DFT results

CoFeLa$_{6}$Sn$_{2}$ (space group I4mm, No. 107), -2% uniaxial strain along [100] by r2SCAN meta-GGA → computed E$_{gap}$ 0.00 eV
Ag$_{5}$F$_{8}$In (space group C2/m, No. 12) by r2SCAN meta-GGA → computed E$_{gap}$ 0.82 eV
AlCdInSe$_{4}$ (space group I$\bar{4}$, No. 82) by CAM-B3LYP → computed E$_{gap}$ 4.83 eV
AgS$_{3}$SnTl (space group Cmcm, No. 63), +1.6% biaxial strain in the (001) plane by GGA-PBEsol → computed E$_{gap}$ 0.00 eV
ferroelectric lithium niobate (space group R3c, No. 161), +6.75% shear strain between [0001] and [11-20] by r2SCAN meta-GGA → computed E$_{gap}$ 3.94 eV; vs experiment: unstrained LiNbO3 (R3c): optical gap 3.78 eV
Ge$_{2}$LaNi$_{2}$Ti (space group P$\bar{3}$m1, No. 164), +3% biaxial strain in the (0001) plane by SCAN → computed E$_{gap}$ 0.00 eV
Ag$_{2}$S$_{2}$SnTe$_{2}$Zn (space group Ama2, No. 40) by GGA-PBEsol → computed E$_{gap}$ 0.00 eV
SnPb2TeO4Br2 (space group Amm2), +2.4% biaxial strain in the (100) plane by MS-PBEl → computed E$_{gap}$ 1.64 eV
tetragonal CHN (space group I4mm), at 2 GPa by DFT-LDA → computed E$_{gap}$ 5.51 eV
Ba4PI5 (space group Immm) by HSE06 hybrid DFT → computed E$_{gap}$ 2.28 eV
NbRu (space group Pm$\bar{3}$m, No. 221), on the lattice of VRu by GGA-PBEsol → computed E$_{gap}$ 0.00 eV
Ca5PdCu4 (space group P4/mmm), on the lattice of Ca5PdAg4 by HSE06 hybrid DFT → computed E$_{gap}$ 0.00 eV
CoGaLaSi (space group Cmcm, No. 63), on the lattice of LaPtGaSi by HSE06 hybrid DFT → computed E$_{gap}$ 0.00 eV
CoIn$_{2}$O$_{6}$Ti (space group R3, No. 146), +2.25% biaxial strain in the (0001) plane, other dimensions held by GGA-PBEsol → computed E$_{gap}$ 0.27 eV
Ba$_{3}$Mg$_{4}$Sb$_{6}$Zn$_{2}$ (space group P31m, No. 157), -0.8% uniaxial strain along [11-20] by M06-SX → computed E$_{gap}$ 1.06 eV
Ni$_{3}$Ti (space group P2$_{1}$/m, No. 11) by r2SCAN meta-GGA → computed E$_{gap}$ 0.00 eV